[r2SCAN, from the optical spectrum] LaNbSi3 (P6_3/mmc, no. 194): intraband plasma frequency = 3.12 eV
[PBEsol, from the optical spectrum] O4Pd2Pr (I4_1/a, no. 88), wavelength: 633, thickness: 10: intraband plasma frequency = 2.26 eV
[r2SCAN, from the optical spectrum] Hf2Ge (I4/mcm): intraband plasma frequency = 3.84 eV
[PBEsol, from the optical spectrum] BCNiSc (P4/nmm, no. 129), wavelength: 633, thickness: 10: intraband plasma frequency = 3.06 eV